| Compound | Symmetry | Functional | Real part of the dielectric constant at a wavelength of 633 nm | ε″(633 nm) |
|---|---|---|---|---|
| Sc2Ir5InB2 | P4/mbm, no. 127 | r2SCAN meta-GGA | 11 | 22 |
| L12 YbPd3 | - | r2SCAN meta-GGA | 5.4 | 11 |